According to TM, substitutional Ag on the Rh site (Ag_Rh) (8-fold site) in Rh3NiZn4 intermetallic (P4/mmm) (sublattice concentration 1/12) (remark: doubtful: it includes the strain energy of another functional's geometry) has a ΔE_sub of 0.17 eV.
According to HSE06, a (10-11) slab of Ag3Cu2 intermetallic (R-3m) (12.0 Å thick layer) (remark: doubtful: it includes the strain energy of another functional's geometry) has a surface energy of 0.94 J m-2.
According to HSE06, the (010) surface of Pt2GeSi2 (P21/m) (7.2 Å film) (remark: doubtful: it includes the strain energy of another functional's geometry) has a surface energy of 1.44 J m-2.
According to r2SCAN, a neutral Al vacancy (V_Al) in yttrium scandium aluminum nitride Y2Sc3AlN6 (C2) (48-atom supercell, referenced to the pure elements) has an E_f of 7.01 eV.